First-principles data

1. InGaZnO4 (amorphous, quench rate = 3 K/ps), O atom (bonded to 2 In and 1 Ga; 3.70 Å from the defect) at an O vacancy holding two H (charge +2; as one H on metal and a hydroxyl; the missing O was bonded to 3 Ga; nearest metals Ga at 1.6 Å, Ga at 2.1 Å, Ga at 2.7 Å, Ga at 2.9 Å and In at 3.4 Å): DFT (r2SCAN) (remark: such values missed their lab check; a learned potential made the glass; includes a lasting rearrangement of the glass) quadrupole coupling C_Q of ¹⁷O 4.43 MHz, field-gradient asymmetry η 0.20